Calculated properties

Q: What does PET-MAD-S 1.6 (machine-learned potential) give for As substituting for In (site 2 of 2) in In2GaAlN4 (I-4) (1 in 8)?
A: The substitution energy is 2.26 eV.

Task: estimate the SevenNet-l3i5 (machine-learned potential) result for W replacing Zr (W_Zr) in rhombohedral ZrTiN2 (R-3m) (sublattice concentration 1/7).
Answer: substitution energy 3.55 eV

Task: estimate the vdW-DF-C09 result for N replacing Se (N_Se) (4-fold site) in tetragonal CsAg4Se3 (P4/mmm) (sublattice concentration 1/12) (remark: doubtful: it includes the strain energy of another functional's geometry).
Answer: substitution energy 3.49 eV

Task: estimate the SevenNet-l3i5 (machine-learned potential) result for Bi replacing Ta (Bi_Ta) (next to 6 C) in trigonal TaMoCN (P3m1) (sublattice concentration 1/8).
Answer: substitution energy 5.58 eV

Q: What does SevenNet-l3i5 (machine-learned potential) give for S replacing N (S_N) (site 2 of 7) in rhombohedral Y3Sc2Al2N7 (R3m) (sublattice concentration 1/21)?
A: The substitution energy is -0.35 eV.

Task: estimate the DFT-PBE result for Cl replacing S (Cl_S) in cubic Cd4Se3S (P-43m) (sublattice concentration 1/4).
Answer: substitution energy 0.13 eV

Task: estimate the DFT-PBEsol result for Se replacing Sb (Se_Sb) in rhombohedral In2PSb (R3m) (sublattice concentration 1/7).
Answer: substitution energy -0.64 eV

Task: estimate the DFT-PBEsol result for Sb replacing W (Sb_W) in tetragonal WSiO4 (I-4m2) (sublattice concentration 1/4) (remark: doubtful: it includes the strain energy of another functional's geometry).
Answer: substitution energy 0.77 eV